Computed values

compound & case & method & remark & result \\
\hline
amorphous oxide with a metal composition of In:Ga:Zn = 1:1:2 & O atom (neighbours Zn at 2.00 Å (which has 4 O), In at 2.17 Å (5 O), In at 2.27 Å (5 O), In at 2.28 Å (5 O); 2.82 Å from the defect) at an O vacancy (charge +2; the missing O was bonded to 1 In, 1 Ga and 2 Zn; nearest metals Zn at 1.8 Å, In at 2.3 Å, Zn at 2.5 Å, Zn at 3.0 Å and Ga at 3.1 Å) & r²SCAN ΔSCF & not checked against measurements; a learned potential made the glass; includes a lasting rearrangement of the glass; without the cell's charged background, about 0.2 eV higher per unit of positive charge & O 1s core-level binding energy shift relative to the O average in the defect-free film -0.39 eV \\
HfO$_2$ (monoclinic, (001) orientation) on SiO$_2$ (amorphous) & O atom (bonded to 2 Si at 1.63 to 1.64 Å with an angle of 134°; 5.4 Å from the defect's centre; 3.6 Å into the amorphous SiO2 from the interface) at an O vacancy (charge 0; 0.5 Å into the monoclinic HfO2 from the interface) in a stack & r²SCAN ΔSCF on HSE06 geometries & atoms' shifts narrowly missed their lab check; one small model of the interface; includes this model's interface dipole & O 1s core-level shift (CLS) referenced to the mean binding energy within the m-HfO$_2$ in the absence of the defect 1.66 eV \\
amorphous InGaZnO4 (cooled at 270 K/ps) & O atom (neighbours Ga at 1.78 Å (which has 4 O), Zn at 1.89 Å (4 O), Zn at 1.96 Å (6 O); 3.32 Å from the defect) at an O vacancy (charge +2; the missing O was bonded to 1 Ga and 2 Zn; nearest metals Ga at 2.0 Å, Ga at 3.0 Å, Zn at 3.0 Å, Zn at 3.0 Å and Ga at 3.1 Å) & r²SCAN ΔSCF & not checked against measurements; a learned potential made the glass; includes a lasting rearrangement of the glass; without the cell's charged background, about 0.2 eV higher per unit of positive charge & O 1s core-level binding energy shift relative to the O average in the defect-free film 0.48 eV \\
monoclinic HfO$_2$ & point defect $\mathrm{Ag_{Hf}}$, charge -1, atom: O with 3 Hf at 2.04 to 2.16 Å, 3.0 Å from the defect & HSE06 ΔSCF on r²SCAN geometries & such values missed their lab check & O 1s BE shift referenced to the same crystallographic site in the pristine host -1.04 eV; O 1s binding energy minus its site-averaged value in the defect-free lattice -0.78 eV \\
rutile GeO$_2$ & $\mathrm{Si_{Ge}}$–$\mathrm{H_{i}}$ pair, charge +1, atom: O with 1 H at 0.99 Å, 2 Ge at 2.02 Å and 1 Si at 2.04 Å, 1.0 Å from the defect & r²SCAN ΔSCF & such values missed their lab check & ΔBE(O 1s) vs. defect-free bulk 2.17 eV; initial-state contribution to the O 1s core-level shift relative to the perfect crystal 1.91 eV; final-state term of the O 1s CLS (referenced to the defect-free bulk) 0.26 eV \\
SiO2 on Si(001) & O atom (bonded to 2 Si at 1.62 Å with an angle of 132°; 3.8 Å from the defect's centre; 3.0 Å into the amorphous SiO2 from the interface) at a Si dangling bond (backed by three Si, a model of the Pb1 centre) with added Cl (charge 0; at the interface) in a stack & PBEsol ΔSCF on HSE06 geometries & atoms' shifts narrowly missed their lab check; one small model of the interface & O 1s core-level shift with respect to the mean binding energy in the interior of a-SiO$_2$ without the defect -0.34 eV; initial-state component of the O 1s binding-energy shift, referenced to the average peak position inside the pristine a-SiO$_2$ -0.10 eV; final-state term in ΔE$_B$(O 1s), taking the interior mean of the defect-free amorphous SiO$_2$ as zero -0.24 eV \\
Ga$_2$O$_3$ in the amorphous phase & O atom (neighbours Ga at 1.84 Å (which has 4 O), Ga at 1.90 Å (5 O), Ga at 1.91 Å (3 O); 3.06 Å from the defect) at an O vacancy (charge 0; the missing O was bonded to 3 Ga; nearest metals Ga at 1.5 Å, Ga at 1.7 Å, Ga at 2.2 Å, Ga at 3.3 Å and Ga at 3.5 Å) & r²SCAN ΔSCF & not checked against measurements; a learned potential made the glass & O 1s core-level binding energy shift relative to the O average in the defect-free film 0.01 eV \\
pristine TiN(100) & O atom (bonded to O, and to Ti of the surface; one of 2 alike) of intact adsorbed O3, surface concentration Γ = 0.86 nm⁻² & r²SCAN ΔSCF on r²SCAN+rVV10 geometries & not checked against measurements; at best metastable, as a reacted form is lower & O 1s XPS chemical shift referenced to O bonded to O in gas-phase O$_3$, with the work function of the surface without adsorbate added -8.10 eV; initial-state part of the O 1s XPS chemical shift relative to oxygen bonded to one neighboring oxygen in O$_3$ vapor (work function of the surface before adsorption added) -3.68 eV; final-state contribution to the O 1s core-level shift relative to O bonded to O in gas-phase O$_3$ after adding the work function of the adsorbate-free surface -4.42 eV \\